Relaxed structures from a DFT study of Ga on Al's site at the Sb core of the 90° Shockley partial in AlSb (F-43m)

They can include metastable forms and reference structures, such as a clean host or a free molecule. Learned potentials proposed many of the starting structures, and made any amorphous part.

The defect in the dipole's cell (Al287GaSb288), relaxed in r2SCAN:
576
Lattice="21.3824 -21.4636 0.0156 23.9224 21.4636 -0.0279 0 0 17.4789" pbc="T T T"
Sb 27.086 -11.157 0.012
Al 22.083 -10.291 0.007
Al 29.598 -10.289 0.002
Sb 22.128 -7.612 0.018
Sb 29.618 -7.623 0.029
Al 9.374 -6.666 0.005
Al 17.097 -6.702 0.001
Al 24.652 -6.706 0.023
Sb 9.28 -3.988 0.006
Sb 17.233 -4.025 0.002
Sb 24.782 -4.029 0.033
Al 19.801 -3.139 0.016
Al 27.302 -3.112 0.039
Sb 20.171 -0.478 0.015
Sb 27.604 -0.44 0.047
Al 22.697 0.449 0.013
Al 30.117 0.5 0.047
Sb 23.02 3.115 0.023
Sb 15.63 3.252 0.003
Al 25.55 4.037 0.033
Al 18.125 4.061 0.019
Sb 18.202 6.716 0.019
Sb 25.68 6.713 0.018
Sb 33.284 6.679 0.046
Al 13.214 7.59 -0.013
Al 20.702 7.596 0.014
Al 28.21 7.615 0.026
Sb 13.209 10.241 0
Sb 20.731 10.263 0.007
Sb 28.259 10.293 0.002
Al 15.723 11.077 0.041
Al 23.229 11.178 -0.005
Al 30.792 11.188 0.009
Sb 30.771 13.871 -0.017
Al 18.188 14.638 -0.02
Al 32.131 -6.782 0.052
Sb 32.187 -4.112 0.089
Sb 3.772 -0.452 0.069
Al 8.659 0.43 0.053
Sb 30.594 3.144 0.054
Al 33.189 3.986 0.117
Sb 15.707 13.73 0.088
Al 34.7 -3.34 0.211
Al 15.102 0.662 0.33
Sb 35.054 -0.711 0.641
Al 12.734 0.654 1.407
Sb 37.758 -0.664 1.824
Sb 13.331 -3.896 2.016
Al 42.701 0.455 2.025
Sb 18.45 -18.336 2.129
Al 13.267 -6.601 2.109
Al 38.226 -3.297 2.129
Sb 11.933 3.163 2.06
Al 37.126 3.872 2.149
Al 7.061 4.076 2.133
Al 9.469 7.628 2.127
Sb 21.794 17.415 2.116
Al 24.28 18.333 2.121
Sb 23.865 20.999 2.094
Al 20.972 -17.431 2.156
Sb 20.853 -14.758 2.172
Sb 28.358 -14.727 2.171
Al 15.734 -13.903 2.171
Al 23.37 -13.864 2.182
Sb 15.742 -11.198 2.174
Sb 23.336 -11.189 2.189
Sb 30.824 -11.183 2.182
Al 33.345 -10.373 2.201
Al 18.285 -10.291 2.189
Al 25.846 -10.283 2.2
Al 10.693 -10.235 2.195
Sb 33.337 -7.725 2.217
Sb 18.333 -7.602 2.203
Sb 25.879 -7.611 2.207
Sb 10.712 -7.521 2.186
Al 20.879 -6.714 2.205
Al 28.391 -6.726 2.211
Sb 5.495 -3.99 2.183
Sb 21.014 -4.034 2.221
Sb 28.485 -4.05 2.223
Al 15.979 -3.075 2.168
Al 23.557 -3.123 2.22
Al 8.023 -3.039 2.228
Sb 23.857 -0.452 2.234
Sb 31.239 -0.491 2.223
Al 19.055 0.427 2.242
Al 5.098 0.461 2.226
Al 26.386 0.482 2.226
Sb 4.599 3.116 2.162
Sb 19.295 3.1 2.207
Sb 26.796 3.14 2.227
Al 21.802 4.01 2.215
Al 14.379 4.138 2.16
Sb 37.111 6.596 2.15
Sb 21.927 6.685 2.201
Sb 29.479 6.72 2.218
Sb 14.446 6.78 2.197
Al 16.964 7.578 2.206
Al 24.435 7.608 2.204
Al 32.035 7.59 2.242
Sb 16.98 10.231 2.22
Sb 24.483 10.287 2.185
Sb 32.082 10.291 2.198
Al 19.473 11.136 2.19
Al 27.001 11.198 2.186
Sb 19.438 13.804 2.176
Sb 26.98 13.879 2.163
Al 21.92 14.738 2.153
Al 29.505 14.792 2.17
Al 35.835 -6.886 2.3
Al 30.989 -3.171 2.251
Sb 16.556 -0.455 2.269
Sb 34.481 3.009 2.298
Al 29.36 4.039 2.253
Sb 35.788 -4.233 2.423
Sb 7.698 -0.367 2.4
Al 33.712 0.423 2.638
Sb 12.78 -0.41 3.941
Al 38.886 0.447 4.112
Sb 41.472 -0.468 4.191
Sb 22.235 -18.337 4.339
Sb 17.056 -14.766 4.347
Sb 14.51 -7.525 4.332
Sb 39.476 -4.103 4.337
Al 4.143 -3.125 4.349
Al 12.172 -3.006 4.261
Sb 3.751 -0.457 4.334
Al 1.215 0.458 4.284
Sb 15.546 3.102 4.327
Sb 38.538 3.104 4.3
Al 41.084 4.019 4.29
Al 10.732 4.115 4.267
Sb 10.714 6.772 4.301
Al 35.861 7.561 4.35
Sb 23.18 13.843 4.338
Al 25.685 14.753 4.339
Sb 25.56 17.428 4.308
Al 20.541 18.33 4.292
Al 24.74 -17.436 4.36
Sb 24.618 -14.766 4.367
Al 19.588 -13.867 4.358
Al 27.119 -13.869 4.37
Sb 11.957 -11.189 4.372
Sb 19.562 -11.187 4.367
Sb 27.072 -11.203 4.38
Al 22.09 -10.294 4.376
Al 29.577 -10.331 4.373
Al 14.486 -10.235 4.351
Sb 29.573 -7.677 4.393
Sb 22.134 -7.616 4.384
Al 32.092 -6.895 4.4
Al 17.077 -6.666 4.387
Al 24.654 -6.708 4.392
Al 9.457 -6.541 4.376
Sb 32.081 -4.259 4.405
Sb 17.178 -3.978 4.405
Sb 24.782 -4.033 4.402
Sb 9.487 -3.809 4.379
Al 19.771 -3.119 4.408
Al 27.301 -3.127 4.409
Sb 27.575 -0.454 4.413
Al 15.279 0.415 4.428
Al 30.078 0.464 4.383
Sb 23.031 3.114 4.406
Sb 30.645 3.101 4.435
Sb 8.234 3.256 4.351
Al 18.052 3.984 4.383
Al 25.56 4.039 4.414
Sb 33.311 6.639 4.433
Sb 18.17 6.656 4.388
Sb 25.694 6.72 4.392
Al 13.21 7.633 4.379
Al 20.673 7.562 4.381
Al 28.225 7.632 4.398
Sb 20.717 10.234 4.366
Sb 13.206 10.281 4.391
Sb 28.286 10.32 4.372
Al 15.729 11.085 4.404
Al 23.214 11.166 4.364
Al 30.823 11.237 4.373
Sb 15.719 13.733 4.439
Sb 30.839 13.941 4.35
Al 18.184 14.686 4.355
Sb 20.147 -0.458 4.494
Al 22.698 0.447 4.463
Al 33.272 3.93 4.499
Al 34.507 -3.318 4.598
Al 8.824 0.667 4.681
Sb 33.995 -0.697 5.12
Al 11.181 0.65 5.776
Sb 31.388 -0.656 6.418
Sb 37.923 -0.518 6.357
Al 42.779 0.461 6.38
Sb 11.903 3.165 6.436
Sb 18.449 -18.337 6.506
Al 20.973 -17.436 6.528
Sb 20.855 -14.76 6.546
Al 15.795 -13.843 6.536
Sb 15.772 -11.155 6.531
Al 13.263 -6.601 6.539
Sb 5.465 -4.019 6.528
Sb 13.319 -3.894 6.537
Al 38.231 -3.203 6.508
Al 7.982 -3.06 6.54
Sb 4.587 3.126 6.536
Al 14.397 4.031 6.522
Al 37.272 4.015 6.537
Sb 14.428 6.7 6.548
Sb 37.189 6.701 6.529
Al 9.475 7.62 6.503
Sb 24.476 10.28 6.549
Al 19.469 11.116 6.545
Al 26.993 11.188 6.549
Sb 19.45 13.782 6.517
Sb 26.966 13.866 6.525
Al 21.926 14.739 6.518
Al 29.489 14.771 6.524
Sb 21.811 17.418 6.476
Al 24.298 18.339 6.491
Sb 23.954 21.015 6.456
Sb 28.355 -14.719 6.572
Al 23.373 -13.869 6.556
Sb 23.334 -11.193 6.564
Sb 30.828 -11.183 6.558
Al 18.313 -10.272 6.553
Al 25.843 -10.292 6.564
Al 33.338 -10.333 6.592
Al 10.695 -10.236 6.558
Sb 33.334 -7.68 6.609
Sb 18.359 -7.592 6.556
Sb 25.871 -7.622 6.579
Sb 10.71 -7.524 6.558
Al 35.847 -6.872 6.629
Al 28.383 -6.755 6.584
Al 20.902 -6.707 6.572
Sb 28.457 -4.089 6.601
Sb 21.045 -4.033 6.579
Al 30.97 -3.29 6.587
Al 23.592 -3.121 6.599
Al 15.934 -3.045 6.612
Sb 23.968 -0.458 6.626
Sb 7.37 -0.442 6.633
Al 4.878 0.45 6.565
Al 26.501 0.475 6.643
Sb 19.263 3.093 6.577
Sb 26.821 3.141 6.6
Al 21.783 4 6.579
Al 29.381 4.031 6.601
Al 7.059 4.084 6.561
Sb 21.916 6.678 6.567
Sb 29.489 6.715 6.582
Al 16.939 7.553 6.568
Al 24.427 7.601 6.569
Al 32.04 7.597 6.594
Sb 16.971 10.212 6.581
Sb 32.083 10.297 6.559
Sb 35.824 -4.22 6.69
Al 18.833 0.436 6.66
Sb 34.735 3.09 6.679
Sb 16.221 -0.375 6.79
Al 35.509 0.508 6.926
Sb 11.143 -0.433 8.29
Al 39.193 0.45 8.475
Sb 39.513 -4.163 8.643
Al 11.796 -3.03 8.619
Sb 41.685 -0.476 8.604
Al 10.741 4.1 8.634
Sb 22.233 -18.337 8.719
Al 24.736 -17.434 8.735
Sb 24.629 -14.756 8.742
Sb 17.069 -14.747 8.725
Al 19.599 -13.851 8.735
Al 27.119 -13.816 8.745
Sb 11.961 -11.171 8.746
Sb 19.569 -11.169 8.744
Al 14.502 -10.261 8.723
Al 29.606 -10.276 8.743
Sb 14.547 -7.569 8.701
Al 9.372 -6.665 8.743
Al 17.105 -6.694 8.745
Sb 9.276 -3.986 8.744
Sb 17.241 -4.018 8.747
Al 4.175 -3.114 8.726
Al 1.235 0.457 8.713
Sb 8.294 3.121 8.715
Sb 38.583 3.081 8.705
Sb 15.625 3.251 8.743
Al 41.105 4.036 8.685
Sb 10.705 6.755 8.687
Al 13.211 7.601 8.731
Al 20.698 7.598 8.748
Al 35.873 7.583 8.72
Sb 13.206 10.257 8.749
Sb 20.731 10.262 8.732
Sb 28.26 10.292 8.738
Al 23.228 11.183 8.731
Al 30.792 11.19 8.74
Sb 23.194 13.858 8.706
Sb 30.769 13.873 8.718
Al 18.201 14.639 8.695
Al 25.7 14.765 8.709
Sb 25.585 17.44 8.682
Al 20.569 18.305 8.665
Sb 27.093 -11.15 8.752
Al 22.099 -10.278 8.751
Sb 22.146 -7.598 8.763
Sb 29.635 -7.606 8.769
Al 24.673 -6.695 8.772
Al 32.147 -6.743 8.793
Sb 32.215 -4.062 8.808
Sb 24.824 -4.014 8.787
Al 19.811 -3.132 8.767
Al 27.36 -3.105 8.801
Sb 20.191 -0.473 8.771
Sb 3.783 -0.448 8.802
Sb 27.867 -0.45 8.761
Al 8.649 0.431 8.789
Al 22.725 0.448 8.784
Al 30.494 0.449 8.797
Sb 23.025 3.116 8.766
Sb 30.713 3.119 8.761
Al 25.557 4.036 8.773
Al 33.315 3.952 8.828
Al 18.118 4.065 8.76
Sb 18.198 6.719 8.757
Sb 25.682 6.713 8.757
Sb 33.33 6.657 8.768
Al 28.214 7.611 8.758
Al 15.724 11.084 8.763
Sb 15.714 13.737 8.786
Al 34.747 -3.3 8.928
Al 15.091 0.662 9.07
Sb 35.342 -0.685 9.341
Al 12.722 0.654 10.145
Sb 37.98 -0.722 10.52
Al 13.266 -6.598 10.85
Sb 13.327 -3.894 10.755
Al 42.823 0.477 10.81
Sb 11.929 3.164 10.799
Sb 18.472 -18.327 10.893
Al 20.989 -17.42 10.909
Sb 20.867 -14.747 10.919
Sb 28.361 -14.72 10.913
Al 15.759 -13.881 10.912
Al 23.384 -13.851 10.926
Sb 15.756 -11.181 10.916
Sb 23.354 -11.174 10.933
Sb 30.828 -11.168 10.926
Al 18.298 -10.277 10.93
Al 25.865 -10.263 10.943
Al 33.342 -10.34 10.949
Al 10.694 -10.229 10.935
Sb 18.347 -7.589 10.945
Sb 10.71 -7.516 10.926
Al 20.894 -6.702 10.949
Sb 5.491 -3.989 10.923
Al 38.313 -3.363 10.851
Al 15.975 -3.073 10.907
Al 26.563 0.459 10.947
Sb 4.598 3.119 10.904
Sb 19.292 3.106 10.945
Sb 26.833 3.132 10.945
Al 37.192 3.913 10.898
Al 21.799 4.019 10.95
Al 29.398 4.015 10.948
Al 7.06 4.08 10.874
Al 14.375 4.139 10.899
Sb 37.142 6.627 10.896
Sb 21.922 6.693 10.937
Sb 29.495 6.703 10.934
Sb 14.444 6.781 10.935
Al 9.47 7.64 10.87
Al 16.96 7.585 10.942
Al 24.432 7.613 10.938
Al 32.045 7.59 10.948
Sb 16.977 10.238 10.949
Sb 24.48 10.292 10.921
Sb 32.085 10.292 10.923
Al 19.477 11.123 10.917
Al 26.999 11.2 10.92
Sb 19.451 13.784 10.888
Sb 26.977 13.881 10.901
Al 21.93 14.728 10.892
Al 29.503 14.793 10.907
Sb 21.816 17.402 10.856
Al 24.299 18.328 10.865
Sb 23.949 21 10.86
Sb 33.339 -7.683 10.972
Sb 25.914 -7.588 10.953
Al 35.861 -6.917 11.011
Al 28.43 -6.691 10.958
Sb 21.042 -4.022 10.964
Sb 28.573 -4.01 10.984
Al 23.592 -3.11 10.967
Al 31.097 -3.119 11.017
Al 8.019 -3.039 10.968
Sb 16.547 -0.454 11.006
Sb 23.978 -0.446 10.964
Al 19.044 0.433 10.978
Al 5.096 0.463 10.971
Sb 35.865 -4.278 11.097
Sb 31.591 -0.459 11.089
Sb 7.697 -0.366 11.14
Sb 34.561 3.086 11.071
Al 34.153 0.455 11.397
Sb 12.771 -0.41 12.678
Al 38.975 0.418 12.793
Sb 41.541 -0.476 12.928
Al 12.167 -3.006 13
Al 41.077 4.011 13.048
Al 10.731 4.117 13.006
Sb 10.714 6.772 13.04
Al 20.571 18.315 13.034
Sb 22.249 -18.331 13.092
Al 24.751 -17.425 13.106
Sb 17.05 -14.773 13.093
Sb 24.632 -14.752 13.11
Al 19.585 -13.867 13.103
Al 27.133 -13.846 13.113
Sb 11.958 -11.186 13.113
Sb 19.566 -11.187 13.109
Sb 27.098 -11.172 13.122
Al 22.096 -10.287 13.117
Al 29.603 -10.281 13.118
Al 14.485 -10.235 13.092
Sb 22.151 -7.608 13.125
Sb 29.63 -7.612 13.144
Sb 14.511 -7.524 13.072
Al 17.077 -6.664 13.125
Al 24.675 -6.692 13.134
Al 9.454 -6.54 13.116
Sb 39.536 -4.19 13.053
Sb 17.178 -3.976 13.14
Sb 24.83 -4.016 13.144
Sb 9.483 -3.809 13.119
Al 4.145 -3.128 13.097
Al 19.771 -3.115 13.137
Sb 3.768 -0.459 13.094
Al 1.242 0.463 13.063
Sb 15.546 3.103 13.063
Sb 23.037 3.118 13.129
Sb 38.533 3.06 13.061
Sb 8.234 3.256 13.09
Al 18.049 3.992 13.12
Al 25.57 4.037 13.127
Sb 18.167 6.664 13.126
Sb 25.696 6.718 13.117
Al 13.21 7.633 13.116
Al 20.672 7.567 13.12
Al 28.229 7.626 13.114
Al 35.858 7.565 13.087
Sb 20.713 10.238 13.108
Sb 13.206 10.281 13.126
Sb 28.286 10.315 13.1
Al 15.732 11.077 13.144
Al 23.213 11.164 13.105
Al 30.822 11.234 13.103
Sb 23.179 13.84 13.084
Sb 30.837 13.939 13.086
Al 18.212 14.618 13.084
Al 25.685 14.749 13.083
Sb 25.562 17.423 13.06
Al 32.144 -6.77 13.164
Sb 32.214 -4.096 13.206
Al 27.36 -3.1 13.163
Sb 20.158 -0.455 13.21
Sb 27.744 -0.436 13.172
Al 15.27 0.417 13.163
Al 22.715 0.449 13.154
Al 30.296 0.486 13.222
Sb 30.633 3.145 13.169
Al 33.22 3.994 13.225
Sb 33.3 6.686 13.158
Sb 15.726 13.722 13.175
Al 34.734 -3.339 13.315
Al 8.82 0.666 13.424
Sb 35.177 -0.708 13.699
Al 11.179 0.648 14.518
Sb 37.848 -0.713 14.885
Al 42.755 0.454 15.147
Al 38.272 -3.349 15.217
Sb 11.903 3.163 15.174
Al 9.476 7.618 15.241
Sb 21.807 17.414 15.235
Al 24.294 18.336 15.243
Sb 23.935 21.012 15.216
Sb 18.452 -18.341 15.253
Al 20.975 -17.433 15.274
Sb 20.856 -14.757 15.288
Sb 28.356 -14.719 15.312
Al 15.739 -13.898 15.273
Al 23.376 -13.86 15.296
Sb 15.745 -11.196 15.27
Sb 23.345 -11.181 15.303
Sb 30.827 -11.186 15.296
Al 18.29 -10.296 15.289
Al 25.856 -10.268 15.303
Al 33.335 -10.342 15.325
Al 10.692 -10.236 15.297
Sb 33.335 -7.692 15.348
Sb 18.346 -7.611 15.292
Sb 25.901 -7.592 15.319
Sb 10.709 -7.524 15.297
Al 20.89 -6.717 15.304
Al 28.417 -6.694 15.328
Al 13.261 -6.602 15.278
Sb 5.467 -4.025 15.273
Sb 21.034 -4.041 15.306
Sb 13.318 -3.895 15.274
Al 7.983 -3.063 15.284
Al 23.578 -3.125 15.317
Al 15.933 -3.045 15.347
Sb 23.938 -0.46 15.324
Al 4.888 0.45 15.32
Al 26.459 0.482 15.318
Sb 4.593 3.126 15.279
Sb 19.267 3.095 15.309
Sb 26.799 3.147 15.325
Al 37.139 3.883 15.264
Al 14.399 4.027 15.26
Al 21.788 4.001 15.309
Al 7.064 4.084 15.302
Al 29.348 4.059 15.339
Sb 37.119 6.605 15.264
Sb 14.431 6.695 15.283
Sb 21.918 6.68 15.305
Sb 29.474 6.736 15.315
Al 16.94 7.555 15.312
Al 24.432 7.596 15.302
Al 32.024 7.615 15.332
Sb 16.969 10.216 15.329
Sb 24.477 10.275 15.289
Sb 32.076 10.309 15.297
Al 19.471 11.11 15.297
Al 26.996 11.181 15.286
Sb 19.448 13.774 15.281
Sb 26.967 13.86 15.266
Al 21.924 14.734 15.267
Al 29.49 14.764 15.266
Al 35.857 -6.931 15.39
Sb 28.548 -4.015 15.354
Al 31.068 -3.119 15.389
Sb 7.376 -0.445 15.383
Al 18.834 0.438 15.379
Sb 34.5 3.059 15.435
Sb 35.847 -4.297 15.487
Sb 16.222 -0.375 15.52
Sb 31.467 -0.449 15.461
Ga 34.033 0.433 15.779
Sb 11.152 -0.433 17.033
Al 38.9 0.408 17.178
Sb 41.479 -0.481 17.286
Sb 14.541 -7.581 17.438
Sb 39.485 -4.163 17.437
Al 11.8 -3.032 17.36
Sb 38.512 3.059 17.419
Al 41.06 4.009 17.408
Al 10.744 4.096 17.373
Sb 10.707 6.749 17.424
Sb 25.583 17.436 17.428
Al 20.533 18.315 17.406
Sb 22.237 -18.34 17.458
Al 24.737 -17.435 17.475
Sb 17.036 -14.773 17.459
Sb 24.626 -14.759 17.48
Al 19.573 -13.868 17.47
Al 27.115 -13.821 17.483
Sb 11.95 -11.19 17.482
Sb 19.552 -11.186 17.48
Al 14.489 -10.276 17.459
Al 4.174 -3.117 17.469
Al 1.221 0.453 17.462
Sb 8.298 3.118 17.455
Al 35.842 7.558 17.456
Sb 23.192 13.855 17.454
Al 25.699 14.76 17.452
